Simulation summary

When MnCuTe$_2$ (I-42d, tetragonal) is calculated with r2SCAN+rVV10, the density is 5.69 g/cc, the atomisation energy per atom is 3.41 eV per atom and the density of states at the Fermi energy is 0.397 per eV per atom.
We ran r2SCAN+rVV10 on Tc$_3$Nb$_3$Cs$_2$Se$_6$ (P-6, hexagonal) and found that its volume per atom is 26 Å³ per atom.
We ran r2SCAN on ScCoSr$_2$AsO$_3$ (P4/nmm, tetragonal) and found that its calculated E$_g$ is 0.0 eV.
When A-type Eu$_2$O$_3$ (P-3m1, trigonal) is calculated with r2SCAN+rVV10, the maximum on-site magnetic moment is 5.94 μ_B, the spontaneous magnetization is 1.98 T and the FM stabilisation energy against the most favourable competing order is 1 meV per magnetic atom.